DFT results

Crystal & Symmetry & System & Functional & Computed band gap [eV] \\
\hline
monoclinic Al$_2$InAs$_3$ & Cc, No. 9 & (010) slab, film thickness 12.3 Å & HSE06 & 1.7 \\
hexagonal ZnLaMg & P$\bar{6}$2m, No. 189 & (10$\bar{1}$0) slab, film thickness 6.4 Å & r²SCAN & 0.0 \\
monoclinic Ta$_2$HfSe$_6$ & C2/m, No. 12 & sheet, 2L & optB88-vdW & 0.0 \\
rhombohedral Ag$_4$Au & R$\bar{3}$m, No. 166 & (10$\bar{1}$1) slab, film thickness 4.9 Å & r²SCAN & 0.0 \\
hexagonal AgAu$_5$ & P$\bar{6}$2m, No. 189 & - & HSE06 & 0.0 \\
Hf3ZrO8 & P-42m & - & r²SCAN & 4.5 \\
cubic IrVNbTi & F$\bar{4}$3m, No. 216 & (110) slab, film thickness 8.7 Å & r²SCAN & 0.0 \\
Au$_5$Pd$_4$ & - & (001) film, ~12 Å slab cut parallel to {100} of the cubic parent structure, with Ag occupying the outermost Au sites & PBEsol & 0.0 \\
tetragonal Ga$_2$PdPtLa & P4/nmm, No. 129 & - & HSE06 & 0.0 \\
Ce2N2Se & P-3m1 & (11-20) surface, 7.8 Å film & r²SCAN & 1.3 \\
Nb2Al3 & C2/m & - & v2-sregTM & 0.0 \\
rhombohedral ordered Cd$_{0.6}$Hg$_{0.4}$Se$_{0.2}$Te$_{0.8}$ & R3m, No. 160 & - & N12-SX & 0.5 \\